A surface Zn atom (bonded to 3 O, and to N of the adsorbate; 1.2 Å below the adsorbate-free surface's top heavy atom) beside the adsorbed product of the step O-H* + Sn(NMe2)4 → O-Sn(NMe2)3* + HNMe2 on hydroxylated (0001) surface of wurtzite ZnO with 5.6 bridging OH groups per nm² (coverage = 0.92/nm2) was studied in r2SCAN ΔSCF on r2SCAN+rVV10 geometries (remark: its lab check passed, but had no case like this; the slab has an unscreened polarization field; the product may have lower forms), where its Zn 2p3/2 core-level shift from the substrate line (final-state part only) equals -0.03 eV.